Computed values

Compound; Case; Theory; Remark; Reaction energy from separated reactants to separated products [eV]
threefold-coordinated Si atom (Si_3≡Si•) near the interface of HfO2/SiO2 on Si(001); 0.6 Å into the Si from interface 4, the lower (001) face of Si against SiO2, total charge 0, reaction: Si• + H2 → Si-H + H; HSE06 hybrid DFT; "one path at one site in one model; an end point may not be fully relaxed; this method missed its lab check"; 1.23